Computed values

Crystal, Space group, System, Theory, Remark, Result
CuHg₂GaTe₄, "I-42m, tetragonal", -, r2SCAN+rVV10, -, density 7.07 g cm⁻³; decomposition energy ΔE_d (compound minus competing phases) 13 meV/atom; crystal binding energy relative to isolated atoms 2.54 eV per atom
Ti₃Ge(100) slab, "I-4, tetragonal", -, DFT (LDA), -, surface energy γ 2.18 J/m^2
yttrium orthovanadate(021) slab, "Cmcm, orthorhombic", -, DFT (r2SCAN), -, surface energy γ 0.76 J/m^2
Ag₆ZnGa(111) slab, "P4/mmm, tetragonal", -, DFT (r2SCAN), -, work function Φ 4.33 eV
Zr8C4O, P-4m2, interstitial Br, DFT (r2SCAN), -, binding energy (BE) of one additional Br atom -0.20 eV; ΔV_rel(Br_i) 14.7 Å^3; ΔM_tot of the cell on adding one Br atom 0.00 μB
RhPdPb₄, "I422, tetragonal", -, DFT-PBEsol, -, shear modulus μ 29 GPa; Young's modulus 78 GPa
Ga₂Hf₅N₃, "R-3m, rhombohedral", isolated F solute atom, DFT (r2SCAN), -, ΔH_sol(F on N site) -2.01 eV; enthalpy of solution of F substituting for N at the solubility limit 2.92 eV; ΔV per F-for-N substitution 4.5 Å^3
BiAlTeCl₄, "I-4, tetragonal", -, HSE06 with spin-orbit coupling, -, calculated energy band gap 1.40 eV
Sb₃TeS₆(110) slab, "P2₁/m, monoclinic", -, r2SCAN+rVV10, perhaps lowered by a distortion, surface energy γ 0.23 J/m^2
Cs₈Sm₈Ge₇SiSe₃₂, "P1, triclinic", -, HSEsol, -, atomic volume 30.8 Å3/atom
CaTb2Zn3, P4/mmm, -, r2SCAN+rVV10, -, density 6.73 g cm⁻³; decomposition energy ΔE_d (compound minus competing phases) 12 meV/atom; electronic density of states at the Fermi level N(E_F) 0.82 per eV per atom
Cd₃BeTe₄, "P-43m, cubic", -, r2SCAN+rVV10, -, elongation of the crystal's equilibrium form 1; flatness of the equilibrium crystal shape 1; largest {hkl} Wulff area fraction 98 %; weighted surface energy γ̄ (Wulff shape) 0.392 J/m^2; nanoparticle formation energy (size 5 nm) -0.373 eV per atom; sphericity of the equilibrium crystal shape 0.91